Computed values

α-cristobalite SiO2(101) with 2.4 OSiMe3 and 2.4 OH per nm², O atom (in C4H8O; bonded to C, and to Si of the surface) of reacted butanal (turned into C5H11O (with CH3 from the slab, on Si)), coverage 0.61 per nm² by r2SCAN+rVV10 (remark: one of several forms of this termination; other products may be lower) → d(O–C) 1.43 Å, O–Si bond length to the surface 1.64 Å, vertical position with respect to the top non-H surface atom prior to adsorption -0.3 Å